Calculated properties

HSE06@PBE predicts that PbCd2SeTe2 [Imm2] (at 2 GPa) has a theoretical Eg of 1.50 eV.
MACE-MPA-0 (machine-learned potential) predicts that InBN2 [P3m1] has an E_f of 0.16 eV per atom.
DFT (LDA) predicts that a sheet of SnS has a theoretical lowest direct bandgap of 1.261 eV.
DFT-PBEsol predicts that Zn4S3O [P3m1] (-2% biaxial strain in the (0001) plane) has a strain energy per atom of 7.795 meV atom⁻¹ and a direction-averaged in-plane stress σip (positive for tension) of -3.252 GPa.